DFT results

Task: estimate the r2SCAN+U result for Mn2Lu2O7 (space group No. 227).
Answer: density 8.04 g/cm³